{"compound": "Zn₂MoO₄(TeO₃)", "space_group": "P2₁", "method": "r²SCAN", "distance to the next valence band [eV]": 0.00}
{"compound": "Rb2MgO2", "space_group": "Ibam", "method": "r²SCAN", "distance to the next valence band [eV]": 0.30}
{"compound": "AgBiTeSe", "space_group": "P6₃mc", "method": "r²SCAN+rVV10", "distance to the next valence band [eV]": 0.00}
{"compound": "CaLa₂B₁₀O₁₉", "space_group": "C2", "method": "r²SCAN", "distance to the next valence band [eV]": 0.01}
{"compound": "C₇H₆N₄O₄", "space_group": "P1̄", "method": "r²SCAN+rVV10", "distance to the next valence band [eV]": 0.02}
{"compound": "MgAl2Se4", "space_group": "I-42m", "method": "r²SCAN+rVV10", "distance to the next valence band [eV]": 0.00}
{"compound": "Na₂Ag₂CdCl₆", "space_group": "C2/m", "method": "r²SCAN", "distance to the next valence band [eV]": 0.02}
{"compound": "CuPt₂S₄", "space_group": "P2/m", "method": "r²SCAN", "distance to the next valence band [eV]": 0.49}
{"compound": "K₃ReH₈", "space_group": "I4̄2m", "method": "r²SCAN", "distance to the next valence band [eV]": 2.69}
{"compound": "YP3O9", "space_group": "P21/m", "method": "r²SCAN", "distance to the next valence band [eV]": 0.00}
{"compound": "BaPrTcN4", "space_group": "P21/m", "method": "r²SCAN", "distance to the next valence band [eV]": 0.17}
{"compound": "SrOsO₅", "space_group": "Cc", "method": "r²SCAN", "distance to the next valence band [eV]": 0.01}